BaPbTi₂O₆ in Amm2, orthorhombic was studied in DFT-PBEsol (remark: doubtful), where its directional harmonic mean hole mass ⟨1/mh*⟩⁻¹ equals 0.919 mₑ.
Na2CoSnO4 in C2/m (+2% biaxial strain in the (001) plane) was studied in DFT-r2SCAN (remark: doubtful), where its directional harmonic mean hole mass ⟨1/mh*⟩⁻¹ equals 7.879 mₑ.
SrCaMoWO₈ in I-4, tetragonal was studied in DFT-r2SCAN, where its directional harmonic mean hole mass ⟨1/mh*⟩⁻¹ equals 2.485 mₑ.
Within DFT-PBE, ZrSi₂O₆ in C222, orthorhombic (at a pressure of 12 GPa) (remark: doubtful) is found to have a directional harmonic mean hole mass ⟨1/mh*⟩⁻¹ of 1.643 mₑ.
alpha-B in R-3m, rhombohedral (applied [1-100]–[0001] shear of +2.4%) was studied in WC, where its directional harmonic mean hole mass ⟨1/mh*⟩⁻¹ equals 0.281 mₑ. Experiment gives unstrained B (β-rhombohedral, R-3m) a hole mass of 1.8 m_e.
Within DFT-PBEsol, Al4P3Sb in Cm (+1.2% shear strain between [010] and [001]) (remark: doubtful) is found to have a directional harmonic mean hole mass ⟨1/mh*⟩⁻¹ of 0.282 mₑ.
LaLuAl2O6 in R32 (+1.2% biaxial strain in the (0001) plane) was studied in rSCAN, where its directional harmonic mean hole mass ⟨1/mh*⟩⁻¹ equals 0.955 mₑ.
Y₃InGa₃AlN₈ in Pm, monoclinic (under uniaxial strain of +1% in the [001] direction) was studied in DFT-PBE, where its directional harmonic mean hole mass ⟨1/mh*⟩⁻¹ equals 2.297 mₑ, its energy relative to the unstrained structure equals 0.534 meV/atom and its axial stress under uniaxial loading (tensile positive) equals 1.242 GPa.